DFT results

Within transition-state theory on r2SCAN+rVV10, hexanethiol adsorbed on methylated a-SiO2 slab modeling SiOCH, bearing 2.8 Si-CH3 groups and 1.4 OH groups per nm² (10 Pa gas pressure, 1.45 nm² cell) (remark: not checked against measurements; one patch of a glass that a learned potential made; the slab may have a lower form) is found to have a lg θeq for molecular adsorption at 250 °C, with no reactions considered of -6.1.